{"compound": "K3NaCo2F8", "space_group": "P-3m1", "method": "PBE+U", "V/N [Å³/atom]": 17.5}
{"compound": "S3Se2Te2Zn7", "space_group": "#44", "method": "PBEsol+D3(BJ)", "electron effective mass m* [m_0]": 0.10}
{"compound": "B4Fe2MnNi", "space_group": "#6", "method": "r²SCAN", "net spin moment [μB/atom]": 0.45}
{"compound": "NbS", "space_group": "#216", "method": "rSCAN", "remark": "doubtful: it includes the strain energy of another functional's geometry", "total energy with respect to the P-6m2 structure [meV per atom]": 645.6}